DFT results

LDA gives tetragonal lithium aluminum disulfide in P-4m2 an electron effective mass of 0.46 electron masses. GGA-PBEsol predicts that tetragonal lithium aluminum selenide in P-4m2 has an electron effective mass of 0.21 electron masses. N12 predicts that monoclinic Zn2SO in Pm has an electron effective mass of 0.20 electron masses. GGA-PBEsol gives MgLaAgP2 in P3m1 an electron effective mass of 0.48 electron masses.